According to LDA on r2SCAN+rVV10 geometries, a free-standing (01-12) film of 8 cation layers cut from α (corundum, R-3c) Al2O3 (indexed on a 4.8 × 4.8 × 13.0 Å cell, with 2 H2O taken up on each face per 24 Å² cell) (remark: not checked against measurements) has an E_rel (refs. bulk R-3c α phase and free H2O, 0 K) of -150.4 meV per cation.